stepped Ta(110) surface with a single Fe adatom at a close-packed step by DFT (PBEsol) (remark: the same calculation in r2SCAN+rVV10 missed its lab check on barriers; a lower route may have been missed) → interlayer hopping barrier E_a, upper step edge → lower terrace 1.461 eV